{"compound": "GaNb2N", "space_group": "P6_3/mmc", "system": "neutral point defect B_i, 32-atom cell", "method": "HSE06 hybrid DFT", "electronic density of states near the Fermi level (within about 0.4 eV) [states/eV per atom]": 0.358}